With LAK, we obtain for LaRu2Si2 (I4/mmm, tetragonal) a density of electronic states g(E) within roughly 0.2 eV on either side of the Fermi level of 0.413 states/eV per atom.